With PBEsol, we obtain for cubic Cr2FeGa [F-43m] (remark: doubtful) an elastic Debye temperature of 485.4 K.